Compound; Symmetry; System; Theory; Remark; Result
YAP (AlO3Y); -; H-for-O substitution (H(O)) (5-fold site), 4.17% H substitution; HSE06; -; "theoretical widest gap near the Fermi level 5.142 eV; theoretical gap between filled and empty levels 1.522 eV; net spin moment of the cell 1 μB; largest spin moment on one atom 0.108 μB"
Bi2Br7Rb (010); P-1; 9.1-Å-thick slab; PBEsol; -; ionization potential 6.86 eV
Ag2MgS4Si (100); I-42m; 13.7-Å-thick slab; MACE-MPA-0+D3(BJ) (machine-learned potential); -; surface energy 0.94 J/m2
S3Y2; Pnma; As-for-S substitution (As(S)) (5-fold site), 8.33% As substitution; r2SCAN+D3(BJ)-ATM; -; "net spin moment of the cell 1 μB; largest spin moment on one atom 0.470 μB"
Cl5CsPb2; Immm; neutral missing Cs atom (v(Cs)), 32-atom supercell, referenced to the pure elements; r2SCAN; -; formation energy 5.41 eV
GaO8RuSr4; Cmmm; Na-for-Sr substitution (Na(Sr)) (site 2 of 2), 12.5% Na substitution; LDA; not the ground state; "net spin moment of the cell 5 μB; largest spin moment on one atom 1.138 μB"
C2InSbV4 (11-20); P-6m2; 4.6-Å-thick slab; HISS; doubtful: it includes the strain energy of another functional's geometry; surface energy 1.89 J/m2
Ta2MoN3; P-6m2; -; r2SCAN; -; density of states within about 0.4 eV of the Fermi level 0.333 states/eV per atom
C2Mo3N2Ta; P-6m2; -; HSE06; doubtful: it includes the strain energy of another functional's geometry; formation energy -0.45 eV/atom
Mg3CrN4; Pmn21; C substituting for N (site 2 of 3), 1 in 16; r2SCAN; -; theoretical gap between filled and empty levels 0.525 eV
HfNScZr2; P2/m; Ti-for-Zr substitution (Ti(Zr)), 1 in every 12 substituted; HSE06; -; substitution energy 0.29 eV
Mg4O8SiSn; C2/m; neutral interstitial Si (Si(i)), supercell size: 28 atoms; HSE06; -; "theoretical widest gap near the Fermi level 1.821 eV; theoretical gap between filled and empty levels 1.821 eV"
BaBr2; P31m; neutral missing Ba atom (v(Ba)) (site 2 of 2), supercell size: 27 atoms; r2SCAN; -; "net spin moment of the cell 2 μB; largest spin moment on one atom 0.179 μB"
Al3CuTi2 (10-10); P6_3/mmc; 4.4-Å-thick slab; r2SCAN; -; "density of states within about 0.2 eV of the Fermi level 0.798 states/eV per atom; spin polarisation near the Fermi level 0.28 %; largest spin moment on one atom 0.866 μB"
Mo3TaW5; P-1; Hf-for-Ta substitution (Hf(Ta)), 1 in every 4 substituted; HSE06; doubtful: it includes the strain energy of another functional's geometry; substitution energy 0.57 eV
inverse spinel Al2NiO4; Imma; neutral antisite Al on the Ni sublattice (Al(Ni)), 28-atom supercell, referenced to the pure elements; r2SCAN; -; formation energy -2.72 eV
Co2Ge2Y (100); I4/mmm; 7.8-Å-thick slab; r2SCAN; -; density of states within about 0.2 eV of the Fermi level 0.814 states/eV per atom
CuGaOS; P21/c; (001) surface, 14.7 Å film; PBEsol; -; surface energy 0.66 J/m2
Al4As4GaSb (100); I-4m2; 6.1-Å-thick slab; SCAN+rVV10; doubtful: it includes the strain energy of another functional's geometry; surface energy 0.92 J/m2
LaH2I; R-3m; sheet, 1 layer; r2SCAN+rVV10; -; electron effective mass 1.33 m_e
Bi2SSe2 (001); Pnma; 17.3-Å-thick slab; HISS; -; electron affinity 4.19 eV
BaAl2Se2Te2; Cccm; neutral Se vacancy, 28-atom cell; HSE06; -; "theoretical widest gap near the Fermi level 2.043 eV; theoretical gap between filled and empty levels 2.043 eV"
Au4RhY5; P4/mmm; -; r2SCAN+D3(BJ)+SOC; doubtful: it includes the strain energy of another functional's geometry; formation energy -0.94 eV/atom
RbLiBr2; Immm; -; PBEsol; doubtful; hole mass (harmonic mean over directions) 1.095 m_e
beta-ITe; -; 2D sheet, 2-layer slab; HSE06+D3(BJ); -; ionization potential 6.35 eV
Ag6HgInMg4; P2/m; -; r2SCAN; -; formation energy -0.15 eV/atom
Al2HfSc4 (10-11); R-3m; 4.1-Å-thick slab; r2SCAN+SOC; -; work function 3.41 eV
MgS3Zn2; I-4m2; -; PBEsol+D3(BJ); -; "theoretical widest gap near the Fermi level 2.341 eV; theoretical gap between filled and empty levels 2.341 eV"
As4Ca2Pd3Sc; P-4m2; Ti-for-Sc substitution (Ti(Sc)), 1 in every 4 substituted; rev-vdW-DF2; -; density of states within about 0.4 eV of the Fermi level 0.369 states/eV per atom
Ag5Cu4; Fmmm; -; MEAM (force field); -; volume 14.6 Å³/atom
Sb4Sc5Se; Immm; neutral antisite Sb on the Sc sublattice (Sb(Sc)) (site 2 of 3), 30-atom supercell, referenced to the pure elements; PET-MAD-S 1.6 (machine-learned potential); -; formation energy 3.61 eV
CoCuPt2 (110); P4/mmm; 3.8-Å-thick slab; EAM (force field); -; surface energy 2.60 J/m2